First-principles data

crystal & system & functional & remark & A(¹¹B) principal value (smallest in magnitude) [MHz] & intermediate-magnitude principal value of the ¹¹B hyperfine tensor [MHz] & largest-magnitude principal value of the ¹¹B hyperfine tensor [MHz] & part of the ¹¹B hyperfine constant a_iso due to core-electron spin polarization [MHz] \\
\hline
AlN & Ca–B defect pair (Ca_Al–B_Al), charge +1, spin 1, about C1 symmetry, nucleus: B with 3 N at 1.45 to 1.54 Å, part of the defect, 2.82 Å from the atom with the most spin & HSE06 & in a test radical the isotropic part was over 25% off the all-electron value & -0.14 & 0.16 & 1.05 & 0.41 \\